First-principles data

Within r2SCAN+rVV10, MoCl5 adsorbed on a full inhibitor layer of 1-hexene (bound by BuCHCH2 → C6H11* + ½ H2; 3.4 per nm²), less one molecule per cell, on clean W(110) surface (1.48 nm² surface unit cell) (remark: not checked against measurements) is found to have an adsorption energy for molecular (undissociated) adsorption, negative if favorable of -2.72 eV. Within ωB97M-V//r2SCAN+rVV10, tricarbonyl(trimethylenemethane)ruthenium adsorbed on a full inhibitor layer of methanesulfonic acid (bound by MeSO3H + OH* → CH3SO3* + H2O; 3.4 per nm²), less one molecule per cell, on amorphous SiO₂ with 4.1 OH/nm² (1.45 nm² surface unit cell) (remark: not checked against measurements; one patch of a glass that a learned potential made; the slab has a lower form) is found to have an adsorption energy for molecular (undissociated) adsorption, negative if favorable of -0.86 eV. MoO2Cl2 adsorbed on a full inhibitor layer of butylphosphonic acid (bound by BuPO3H2 → PC4H10O3* + ½ H2; 5.6 per nm²), less one molecule per cell, on bare TiN(100) (1.78 nm² cell) was studied in rev-vdW-DF2//r2SCAN+rVV10 (remark: not checked against measurements; the adsorbed precursor is ionized, so this holds only at about one per cell), where its adsorption energy for molecular (undissociated) adsorption, negative if favorable equals -0.58 eV. Within optB88-vdW//r2SCAN+rVV10, MoCl5 adsorbed on a full inhibitor layer of isopropanol (bound by iPrOH → C3H7O* + ½ H2; 3.9 per nm²) on clean Mo(110) surface (1.54 nm² surface unit cell) (remark: not checked against measurements; the inhibitors move aside, over an unknown barrier) is found to have an adsorption energy for molecular (undissociated) adsorption, negative if favorable of -4.27 eV. Within rev-vdW-DF2//r2SCAN+rVV10, H2 adsorbed on β-Si3N4(0001) with 6.0 OH and 6.0 NH per nm², carrying the product of O-H* + MoF6 → O-MoF5* + HF (1.50 nm² surface unit cell) (remark: not checked against measurements; the slab has a lower form) is found to have an adsorption energy for molecular (undissociated) adsorption, negative if favorable of -0.04 eV. HfCl4 adsorbed on a full inhibitor layer of acetylacetone (enol) (bound by Hacac + OH* → C5H7O2* + H2O; 2.8 per nm²) on Cu2O(100) with 5.6 bridging OH per nm² (a model of copper's native oxide) (1.43 nm² cell) was studied in rev-vdW-DF2//r2SCAN+rVV10 (remark: not checked against measurements), where its adsorption energy for molecular (undissociated) adsorption, negative if favorable equals -0.29 eV. (tert-butyl)(dimethylamino)dimethylsilane adsorbed on amorphous Al₂O₃ with 7.2 OH/nm² (1.11 nm² surface unit cell) was studied in rev-vdW-DF2//r2SCAN+rVV10 (remark: not checked against measurements; one patch of a glass that a learned potential made; the slab has a lower form), where its adsorption energy for molecular (undissociated) adsorption, negative if favorable equals -0.99 eV. Bis(ethylbenzene)molybdenum adsorbed on amorphous TiO₂ with 4.1 OH/nm² (1.46 nm² surface unit cell) was studied in optB88-vdW//r2SCAN+rVV10 (remark: not checked against measurements; an electron probably moves on adsorption; one patch of a glass that a learned potential made; the adsorbed molecule is an ion), where its adsorption energy for molecular (undissociated) adsorption, negative if favorable equals -1.95 eV.